First-principles data

Bi2Ca3Sb [P63/mcm] by GGA-PBEsol → C44 22.67 GPa, Poisson's ratio νH in the Hill approximation 0.331, longitudinal sound velocity vl (polycrystalline) 3.181 km s⁻¹, aggregate shear-wave velocity VS 1.599 km s⁻¹, Debye temperature from elastic wave velocities 166.4 K